Calculated properties

At the r2SCAN+rVV10 level, the etch step (*N)2(*NH)SiF + HF(g) + HF(g) → (*N)(*NH)SiF2 + *NH + HF(g) (HF breaking the Si-N back bond (to *N), with a second HF as the proton's relay) on F/NH-terminated β-Si$_3$N$_4$(0001) (6.0 F/nm², 6.0 NH/nm²) (in-plane cell area of 1.50 nm²) (remark: the product has a lower form) shows a newly formed Si–F bond distance in the product state of 1.59 Å and a newly formed N–H bond distance in the product state of 1.01 Å. At the r2SCAN+rVV10 level, the etch step (*O)3SiF + HF(g) + H2O(g) → (*O)2SiF2 + *OH + H2O(g) (HF breaking the Si-O back bond, with H2O as the proton's relay; once the site has reacted with 1 HF) on bare (0001) surface of α-quartz SiO$_2$, capped by siloxane (Si–O–Si) bridges (in-plane cell area of 1.44 nm²) shows a newly formed Si–F bond distance in the product state of 1.57 Å and a newly formed O–H bond distance in the product state of 0.96 Å. At the r2SCAN+rVV10 level, the etch step (*C)3Si• + PF5(g) → (*C)3SiF + PF4(g) (the dangling bond taking F from PF5) on 4H-SiC(0001) slab whose top-layer Si atoms are each capped with a single H (in-plane cell area of 0.98 nm²) (remark: on the hexagonally stacked one of this polytype's two terraces) shows a newly formed Si–F bond distance in the product state of 1.61 Å. At the r2SCAN+rVV10 level, the etch step (*Si)3Si(OH) + HF(g) + H2O(g) → (*Si)3SiF + H2O(g) + H2O(g) (HF replacing OH, with H2O as the proton's relay) on OH-functionalized silicon (111) with a single Si-OH bond at each outermost atom (in-plane cell area of 1.15 nm²) shows a newly formed Si–F bond distance in the product state of 1.63 Å.